When hexagonal AlI$_3$O$_9$(11-20) (space group P6$_3$) (terminated by a half layer of Al over O, from the bulk band edges) is calculated with DFT-HSE06, the ionization energy is 8.79 eV.